| Compound | Space group | Case | Theory | Remark | A_iso(³¹P) [MHz] | Anisotropic part of the ³¹P hyperfine tensor, (A∥ − a_iso)/2 [MHz] |
|---|---|---|---|---|---|---|
| ZB InP | - | vacancy–O complex (V_In–O_P), charge -1, spin 1/2, about Cs symmetry, nucleus: P with 3 In at 2.51 to 2.53 Å, 3.98 Å from the atom with the most spin, mean of 2 alike | r2SCAN on HSE06 geometries | the isotropic part lacks core polarization | 80.8 | 9.81 |
| zinc-blende GaP | F-43m, cubic | Mn-on-Ga substitution (Mn_Ga), charge 0, spin 2, about C3v symmetry, nucleus: P with 3 Ga at 2.34 to 2.35 Å and 1 Mn at 2.40 Å, 2.4 Å from the atom with the most spin, mean of 3 alike | r2SCAN on HSE06 geometries | the isotropic part lacks core polarization | -2.30 | -3.15 |
| 4H-SiC | P63mc, hexagonal | P–Be complex (P_C–Be_Si), 4H polytype, charge 0, spin 1/2, on the hexagonal site of Si and the quasi-cubic site of C, about C1 symmetry, nucleus: P with 1 Be at 2.12 Å and 3 Si at 2.16 to 2.17 Å, part of the defect and with the most spin | PBEsol on HSE06 geometries | the isotropic part lacks core polarization; in a test radical the isotropic part was over 25% off the all-electron value | 305 | 79.7 |